Computed values

When Zn5S2Se3 (Imm2) (+2.4% uniaxial strain along [010]) is calculated with PBEsol, the V/N is 21.2 Å³/atom.
We ran HLE17 on rhombohedral Bi2 O6 Pb1 Sn1 (R3) and found that its electron effective mass m* is 1.07 mₑ.